pristine rutile TiO2(110), C atom (in C3H9Si; bonded to 3 H and Si; C-Si 1.86 Å; one of 2 alike) of reacted SiMe3Cl (split into C3H9Si (on O) and Cl (on Ti)), coverage 0.87 per nm² by r²SCAN ΔSCF on r²SCAN+rVV10 geometries (remark: not checked against measurements; other products may be lower) -> core-level C 1s binding-energy shift (relative to C bonded to 3 H and Si in gaseous SiMe3Cl) -1.02 eV, initial-state part of the C 1s shift (relative to C bonded to 3 H and Si in gaseous SiMe3Cl) 0.16 eV, final-state (screening) part of the C 1s shift (relative to C bonded to 3 H and Si in gaseous SiMe3Cl) -1.18 eV
hydroxylated (0001) slab of wurtzite ZnO (bridging OH: 5.6 nm⁻²), C atom (in CH3In; bonded to 3 H and In) of the adsorbed product of the step O-H* + O-InMe2* → (O)2InMe* + CH4 (earlier: InMe3 binds at O-H and loses Me as CH4), coverage 0.92 per nm² by HSE06 ΔSCF on r²SCAN+rVV10 geometries (remark: not checked against measurements; the slab has an unscreened polarization field; the product may have lower forms) -> core-level C 1s binding-energy shift (relative to C bonded to 3 H and In in gaseous InMe3) -1.61 eV
hydroxylated alpha-phase Al2O3 (0001) with 15.3 × 10¹⁴ bridging OH groups per cm², C atom (in C3NiO3; bonded to O and Ni; one of 3 alike) of the adsorbed product of the step Ni(CO)4 → Ni(CO)3* + CO, coverage 0.73 per nm² by HSE06 ΔSCF on r²SCAN+rVV10 geometries (remark: not checked against measurements; the product may have lower forms; less sure, as electrons probably drifted into a level that the hole pulls down) -> core-level C 1s binding-energy shift (relative to C bonded to O and Ni in gaseous Ni(CO)4) -2.12 eV
clean Cu(111) surface, C atom (bonded to 3 H and C; one of 2 alike) of intact adsorbed AlMe2(OiPr), coverage 0.67 per nm² by PBEsol ΔSCF on r²SCAN+rVV10 geometries (remark: not checked against measurements) -> core-level C 1s binding-energy shift (relative to C bonded to 3 H and C in gaseous AlMe2(OiPr), after adding the adsorbate-free surface's work function) -1.13 eV
(001)-oriented monoclinic HfO2 between (001)-oriented Ti3AlC electrodes, C atom (bonded to 5 Ti at 2.01 to 2.13 Å; 2.1 Å from the defect's centre; 2.0 Å into the electrode from the electrode's outer plane) at a Ti vacancy (in the electrode's outer plane) in a stack by PBEsol ΔSCF on r²SCAN geometries (remark: atoms' shifts narrowly missed their lab check; one small model of the interface; atoms move off their sites; the stack's own moments are left out) -> core-level C 1s binding-energy shift (relative to the same atom without the defect) -0.27 eV, initial-state part of the C 1s shift (relative to the same atom without the defect) -0.15 eV, final-state (screening) part of the C 1s shift (relative to the same atom without the defect) -0.12 eV
AlN(0001), with NH2 on three in four of the top Al atoms and NH3 on the rest, C atom (in CO2; bonded to 2 O, and to N of the surface) of reacted CO2 (turned into CH2NO2 (with NH2 from the slab, on Al)), coverage 1.00 per nm² by PBEsol ΔSCF on r²SCAN+rVV10 geometries (remark: not checked against measurements; the slab has an unscreened polarization field; other products may be lower; less sure, as electrons probably drifted into a level that the hole pulls down) -> core-level C 1s binding-energy shift (relative to C bonded to 2 O in gaseous CO2) -4.12 eV
clean W(110) surface, C atom (in C8H10O2Ru; bonded to 3 H and C; one of 2 alike) of the adsorbed product of the step Ru(dmbd)(CO)3 → Ru(dmbd)(CO)2* + CO* (dmbd = 2,3-dimethylbutadiene), coverage 0.88 per nm² by RPBE ΔSCF on r²SCAN+rVV10 geometries (remark: not checked against measurements; the product may have lower forms) -> core-level C 1s binding-energy shift (relative to C bonded to 3 H and C in gaseous Ru(dmbd)(CO)3, after adding the adsorbate-free surface's work function) -1.56 eV
clean Pd(111) surface, C atom (in C2H5Ga; bonded to 3 H and C) of reacted GaEt3 (split into C2H5Ga (on Pd) and 2 × C2H5 (on Pd)), coverage 0.95 per nm² by r²SCAN ΔSCF on r²SCAN+rVV10 geometries (remark: not checked against measurements; other products may be lower; a charge-transfer final state, so the main line may lie higher) -> core-level C 1s binding-energy shift (relative to C bonded to 3 H and C in gaseous GaEt3, after adding the adsorbate-free surface's work function) -0.36 eV, final-state (screening) part of the C 1s shift (relative to C bonded to 3 H and C in gaseous GaEt3, after adding the adsorbate-free surface's work function) -1.66 eV
low-cristobalite SiO2 (101) facet terminated by single silanols at 4.9/nm², C atom (in C12H14O3Y; bonded to 3 H and C; one of 2 alike) of the adsorbed product of the step O-Y(MeCp)2* + O3 → O-Y(MeCp)(MeCpO3)* (earlier: Y(MeCp)3 binds at O-H and loses MeCp as MeCpH), coverage 0.61 per nm² by r²SCAN ΔSCF on r²SCAN+rVV10 geometries (remark: not checked against measurements; the product may have lower forms) -> core-level C 1s binding-energy shift (relative to C bonded to 3 H and C in gaseous Y(MeCp)3) -0.46 eV, initial-state part of the C 1s shift (relative to C bonded to 3 H and C in gaseous Y(MeCp)3) 0.02 eV, final-state (screening) part of the C 1s shift (relative to C bonded to 3 H and C in gaseous Y(MeCp)3) -0.48 eV
Si(100)-(2×1):H,OH with one of each on every dimer and all OH along the same edge of the row, C atom (in a molecule with no bond to the surface; bonded to 3 H and N; one of 2 alike) of intact adsorbed 1,3-dimethylimidazol-2-ylidene, coverage 0.85 per nm² by r²SCAN ΔSCF on r²SCAN+rVV10 geometries (remark: not checked against measurements; the surface is metastable, as it has a lower form; at best metastable, as a reacted form is lower) -> core-level C 1s binding-energy shift (relative to C bonded to 3 H and N in gaseous IMe) -0.27 eV, initial-state part of the C 1s shift (relative to C bonded to 3 H and N in gaseous IMe) 0.98 eV, final-state (screening) part of the C 1s shift (relative to C bonded to 3 H and N in gaseous IMe) -1.25 eV
pristine (0001) facet of hexagonal-phase La2O3, C atom (in C5H7O2; bonded to H and 2 C) of reacted acetylacetone (enol) (split into C5H7O2 (on La) and H (on O)), coverage 0.83 per nm² by HSE06 ΔSCF on r²SCAN+rVV10 geometries (remark: not checked against measurements; other products may be lower; a little less sure, as it converged slowly) -> core-level C 1s binding-energy shift (relative to C bonded to H and 2 C in gaseous Hacac) -1.08 eV
amorphous HfO2 with 6.7 OH per nm², C atom (bonded to 3 H and C; the higher in binding energy of 2 such) of intact adsorbed iPrOH, coverage 0.84 per nm² by HSE06 ΔSCF on r²SCAN+rVV10 geometries (remark: not checked against measurements; one small patch, and a learned potential made the glass) -> core-level C 1s binding-energy shift (relative to C bonded to 3 H and C in gaseous iPrOH, 1.52 Å from its heavy neighbour) -0.82 eV